DFT results

According to MACE-MPA-0 (machine-learned potential), trigonal Sn₂PbCa₃O₉ (space group P-3m1) has an enthalpy of formation of -2.03 eV per atom.

At the rSCAN level, BaP2O6 (space group C2/c) (remark: doubtful: it includes the strain energy of another functional's geometry) shows an enthalpy of formation of -2.66 eV per atom.

According to r2SCAN, triclinic Zn₂Ag₃Cu₃Ba₈ (space group P1) has an enthalpy of formation of -0.13 eV per atom.

At the mBEEF level, hexagonal PtZr₃Hf₃Sb₂ (space group P-62m) (remark: doubtful: it includes the strain energy of another functional's geometry) shows an enthalpy of formation of -0.83 eV per atom.

According to r2SCAN, hexagonal InNi₄Au (space group P-6m2) (remark: doubtful: it includes the strain energy of another functional's geometry) has an enthalpy of formation of 0.13 eV per atom.

According to r2SCAN, tetragonal Au₃RhHf₂ (space group P4mm) has an enthalpy of formation of -0.74 eV per atom.

At the PBEsol level, cubic InCo₂Mn (space group Fm-3m) shows an enthalpy of formation of 0.08 eV per atom.

According to PET-OMat-S (machine-learned potential), hexagonal Ti₂CSb (space group P6₃/mmc) has an enthalpy of formation of -0.71 eV per atom.

At the LDA level, trigonal Ge₃Si₈C (space group P3m1) (remark: doubtful: it includes the strain energy of another functional's geometry) shows an enthalpy of formation of 0.23 eV per atom.

According to HSE06, trigonal MoZrSnS₆ (space group P3m1) (remark: doubtful: it includes the strain energy of another functional's geometry) has an enthalpy of formation of -0.82 eV per atom.

According to r2SCAN, tetragonal AuK₅O₂Se (space group P4/mmm) has an enthalpy of formation of -1.24 eV per atom.

According to PET-OMat-S (machine-learned potential), V6NiP (space group P-3) has an enthalpy of formation of -0.39 eV per atom.

According to PET-MAD-S 1.6 (machine-learned potential), orthorhombic Al₅Ru₆Ge (space group Cmmm) has an enthalpy of formation of -0.66 eV per atom.

At the PET-MAD-S 1.6+D3(BJ) (machine-learned potential) level, monoclinic Zn₃Hg₃Se₄Te₂ (space group Cm) shows an enthalpy of formation of -0.45 eV per atom.

At the PBEsol level, tetragonal Ga₄Ru₅Mn (space group P4/mmm) shows an enthalpy of formation of -0.25 eV per atom.

According to PET-OMat-S (machine-learned potential), monoclinic Mn₆S₄SeTe (space group Cm) (remark: not the ground state) has an enthalpy of formation of -0.41 eV per atom.